Calculated properties

one water molecule incorporated either molecularly or dissociatively (two OH) in amorphous GaZnO of composition Ga:Zn = 2:1, mean of void-adjacent sites
functional: r2SCAN meta-GGA
remark: a learned potential made the glass; not checked against measurements, and a related check on crystals missed
relative energy of the two-OH form (intact molecule taken as zero): -0.21 eV